Calculations on cubic Hf1 Ir2 Mg1 (Fm-3m) with r²SCAN yield an enthalpy of formation of -0.93 eV per atom. With r²SCAN, we obtain for tetragonal P1 Pt5 Tl1 (P4/mmm) a cell volume per atom of 16.1 Å³/atom. With rev-vdW-DF2, we obtain for rhombohedral GaTe (gallium telluride) (R-3m) a magnetic moment per atom of 0.00 μB/atom. With HSE06, we obtain for triclinic Cd8 Hf1 Hg3 Se12 (P1) a calculated electronic band gap of 0.99 eV. With r²SCAN, we obtain for orthorhombic Ga1 Mg3 Rh3 (Cmmm) an enthalpy of formation of -0.57 eV per atom. With r²SCAN, we obtain for C15 NpNi2 an enthalpy of formation of -0.31 eV per atom. Calculations on the (001) surface of orthorhombic Pd1 Si1 Zr1 (Pnma) with r²SCAN yield a surface energy σ of 2.11 J/m^2. With a fit to the RPA's screening (on r2SCAN's bands), we obtain for clinopyroxene magnesium metagermanate (C2/c) an inverse screening radius of 1.42 Å⁻¹. With r²SCAN, we obtain for CaIn (I4/mmm) a cell volume per atom of 28.1 Å³/atom. With r2SCANh, we obtain for rhombohedral K1 Te2 Y1 (R-3m) an enthalpy of formation of -1.72 eV per atom. Calculations on the (11-28) surface of hexagonal Lu1 Ni1 P1 (P63/mmc) (spin-paired calculation) with r²SCAN yield a vacuum work function of 3.72 eV. Calculations on Hf9Mo4B (P63/mmc) with r²SCAN yield a bulk modulus B of 151 GPa.